With transition-state theory on r²SCAN+rVV10, we obtain for the reaction [C2H3O2]* + AlMe3 → Me* + [C2H3O2]AlMe2 (AlMe3 = trimethylaluminium) at a full inhibitor layer of acetic acid (bound by AcOH + OH* → C2H3O2* + H2O; 3.4 per nm²), less one molecule per cell, on a-SiO2 slab with 4.1 surface OH per nm² (1.45 nm² supercell, gas pressure 10 Pa) (remark: not checked against measurements; from a constrained structure, not a true saddle; one patch of a glass that a learned potential made; the slab has a lower form; with estimated vibrations) a log10 of the net turnover frequency in s⁻¹ at 150 °C, neglecting competing reactions of -1.7, a log10 of the net turnover frequency in s⁻¹ at 250 °C, neglecting competing reactions of -1.5 and a log10 of the net turnover frequency in s⁻¹ at 350 °C, neglecting competing reactions of -1.5.
With rev-vdW-DF2, we obtain for the reaction Ru(dmbd)(CO)3* → Ru(CO)3* + dmbd* on Ru(0001) precovered with 0.6 dmbd per nm² (1.59 nm² cell, dmbd: 2,3-dimethylbutadiene) (remark: this method missed its lab check on clean surfaces' barriers; the clean surface's value is doubtful; DFT didn't follow the whole path) an E_TS(covered) − E_TS(clean), both relative to the gas phase of 0.13 eV.
Calculations on an O atom (bonded to 2 In, 1 Ga and 1 Zn at 1.90 to 2.12 Å) in low-density a-InGaZnO4 model with ρ = 5.24 g·cm⁻³ (quenched, defect-free, sample ID 1) with r²SCAN with semicore states (remark: such values missed their lab check; a learned potential made the glass) yield a C_Q(¹⁷O) of -2.88 MHz.
With PBEsol, we obtain for randomly placed Zr vacancies in Al3Zr in I4/mmm (D023 structure, 12.0 per 100 lattice sites, or 48% of the Zr sites) (remark: a cell changed shape, which a film might not allow) an rms displacement u_rms of atoms from their lattice sites of 0.14 Å and a largest principal strain against the perfect crystal at equal volume (in any cell, uncertain by up to 2 points) of 5.3 %.
With PBE0-D3(BJ)//ωB97X-D3(BJ), we obtain for the gas-phase dissociative electron attachment e⁻ + La(vinyl)Cl2 → LaCl2 + C2H3⁻ (remark: not checked against measurements) a thermodynamic threshold (T = 0 K) of 2.80 eV.
Calculations on a S(O) center in monoclinic HfO2 (charge -1, spin 1/2, on the O site with 3 Hf at a mean 2.08 Å, about C1 symmetry, nucleus: Hf with 7 O at 2.05 to 2.26 Å, 5.58 Å from the atom with the most spin) with DD-PBE0 on HSE06 geometries yield a net unpaired spin inside the atomic Voronoi polyhedron of 0.006 electrons.
With r2SCAN, we obtain for an O atom (bonded to 2 Ga and 2 Zn; to 1 Ga and 2 Zn without the defect; 3.86 Å from the defect) at an O vacancy (charge +2; the missing O was bonded to 1 Ga and 3 Zn; nearest metals Ga at 2.1 Å, Zn at 2.2 Å, Zn at 2.2 Å, Zn at 2.2 Å and Ga at 3.0 Å) in a-GaZnO (Ga:Zn = 1:1) (remark: such values missed their lab check; a learned potential made the glass; includes a lasting rearrangement of the glass) a C_Q(¹⁷O) of -3.35 MHz and an EFG asymmetry parameter η of 0.14.
With PBE0-D3(BJ)//ωB97X-D3(BJ), we obtain for the gas-phase reaction Si(CH3)3(NHSi(CH3)3) + C6H5OH → Si(CH3)3(OC6H5) + Si(CH3)3(NH2) (second reactant: a molecular model of a phenolic hydroxyl; surface modeled: an oxidised carbon mask, or a resist) (remark: not checked against measurements; part of the path wasn't followed, so the barrier may be higher) a ΔH‡ (298 K, singlet path, vs. separated reactants) of 73.0 kJ mol⁻¹.
With HSE06, we obtain for interstitial H near the interface of Al2O3 on GaN(0001) (3.7 Å into the amorphous Al2O3 from interface 1, the Ga face, (0001), of GaN against Al2O3, bonded to 1 O at charge +1, bonded to 1 Al at charge -1) (remark: one site in one model; its depth differs with its charge; this method missed its lab check; includes rebonding) an offset ΔQ of the potential energy minima in the configuration coordinate diagram, +1/-1 of 7.5 amu^½ Å.
With scalar-relativistic ωB97M-V, we obtain for a pair of neutral Ga and Hf atoms in vacuum (state: lowest found, energy reference: free atoms) (remark: not checked against measurements; lacks spin-orbit coupling, which matters here) an interatomic potential energy U(r) at r = 1.6 Å of 12.35 eV, an interatomic potential energy U(r) at r = 1.8 Å of 5.012 eV, an interatomic potential energy U(r) at r = 2 Å of 1.389 eV, an interatomic potential energy U(r) at r = 2.2 Å of -0.403 eV and an interatomic potential energy U(r) at r = 2.4 Å of -1.230 eV.
With rev-vdW-DF2, we obtain for BNB on Ir(211) a closest B(ads)–Ir(surf) contact of 2.06 Å, a closest N(ads)–Ir(surf) contact of 2.31 Å and a longest B-N bond length in the adsorbate of 1.43 Å.
Calculations on an O atom (neighbours Zn at 2.01 Å (which has 4 O), Zn at 2.07 Å (4 O), In at 2.10 Å (4 O), In at 2.11 Å (5 O); 3.06 Å from the defect) at an O vacancy (charge +1; the missing O was bonded to 1 In and 3 Zn; nearest metals Zn at 1.9 Å, In at 1.9 Å, Zn at 2.3 Å, Zn at 2.5 Å and Zn at 3.5 Å) in a-InGaZnO (In:Ga:Zn = 1:1:2) with HSE06 on r²SCAN geometries (remark: not checked against measurements; a learned potential made the glass; this form is never the stable one in HSE06) yield an isotropic hyperfine interaction constant of the ¹⁷O nucleus of -54.7 MHz, a smallest-magnitude principal component of the oxygen-17 hyperfine interaction of -40.5 MHz, an intermediate-magnitude principal value of the ¹⁷O hyperfine tensor of -40.8 MHz and a largest-magnitude principal value of the ¹⁷O hyperfine tensor of -82.9 MHz.
Calculations on Ga0.75Sc0.25N in the flat-layer P6_3/mmc-type hexagonal structure (planarity imposed), 12.5% of cation sites occupied by Lu (no applied stress, one SQS realization with cell contents Ga30Sc12Lu6N48) with r²SCAN+rVV10 (remark: not checked against measurements) yield an E − E_wz of 180.1 meV per formula unit.
Calculations on a N(O) center in baddeleyite (ZrO2) (charge +2, spin 1/2, on the O site with 3 Zr at a mean 2.09 Å, about C1 symmetry, nucleus: N with 1 O at 1.38 Å and 2 Zr at 2.15 to 2.26 Å, part of the defect and with the most spin) with r²SCAN on HSE06 geometries yield a C_Q(¹⁴N) of -6.84 MHz and a net unpaired spin inside the atomic Voronoi polyhedron of 0.759 electrons.
With ωB97M-V//ωB97X-D3(BJ), we obtain for formation of rearranged P(SiH3)2⁺ from P(SiH3)3 by electron impact in the gas phase (other products: SiH3 + 2e⁻) (remark: not checked against measurements) a thermodynamic threshold (T = 0 K) of 10.52 eV.
Calculations on a Ga atom (bonded to 4 O at 1.82 to 1.90 Å) (the lower in coupling of 2 such) in amorphous In-Ga oxide (In:Ga = 1:1) (defect-free, quenched sample 4) with HSE06 on r²SCAN geometries (remark: such values missed their lab check; a learned potential made the glass) yield a ⁷¹Ga quadrupole coupling C_Q (eQV_zz/h) of -18.3 MHz.